First-principles data

formula	system	theory	remark	result
interstitial O near the interface of amorphous Al2O3 on amorphous InGaZnO4	0.5 Å into the amorphous InGaZnO4 from interface 2, bonded to 1 O + 1 Zn at charge +2, bonded to 1 Al + 2 In + 1 Zn at charge -2	HISS	one site in one model; includes a wider rearrangement of the stack; not converged with the cell's size; its depth differs with its charge; the same calculation in HSE06 missed its lab check	thermodynamic transition level ε(+1/-2) relative to the valence band maximum of amorphous InGaZnO4 2.08 eV
O vacancy with added Se near the amorphous SiO2/amorphous InGaZnO4 interface	at a depth of 1.3 Å in amorphous InGaZnO4 from interface 1	r2SCAN	one site in one model; the glass itself may hold the carrier; includes a wider rearrangement of the stack; the same calculation in HSE06 missed its lab check	thermodynamic transition level ε(+2/0) relative to the valence band maximum of amorphous InGaZnO4 1.02 eV
Al_Ga with added F near the a-HfO2/a-InGaZnO4 interface	at a depth of 2.9 Å in amorphous InGaZnO4 from interface 1	HSE06	one site in one model; a metastable level; involves a charge at which the stack's own anions bond to each other; this method missed its lab check	thermodynamic transition level ε(+1/0) relative to the valence band maximum of amorphous InGaZnO4 1.75 eV